Simulation summary

With HSE06@PBE, we obtain for defect chalcopyrite ZnGa₂S₄ in I-4, no. 82 a theoretical E_gap of 3.53 eV.
Experimentally, unstrained ScP (Fm-3m) has a band gap of 1.1 eV. Calculations on cubic ScP in Fm-3m, no. 225 (on the lattice of ScAs) with GGA-PBEsol yield a theoretical E_gap of 0.00 eV.